Calculated properties

Crystal  Space group  System  Functional  Remark  Result
one Ta atom on free-standing monolayer 1H-WS2 with two neighbouring empty S columns  -  at the transition state for passing through  r2SCAN+rVV10  -  structural deformation energy of the sheet 4.50 eV
MoSi2  I4/mmm  Mo-site Mg at a (110) planar stacking fault (SF), R = 1/4[1-11]  PBEsol on r2SCAN geometries  not checked against measurements  E_seg at the site nearest the fault plane, negative for binding 0.250 eV; segregation energy at the lowest-energy site near the fault (negative = bound) -0.136 eV